DFT results

SCAN+rVV10 run on ordered In0.5Al0.5As0.5Sb0.5 (P3m1, #156), In(As)^{×} (next to 1 Al and 3 In), 32-atom cell, from the pure elements (remark: doubtful: it includes the strain energy of another functional's geometry) finished: energy of formation = 1.87 eV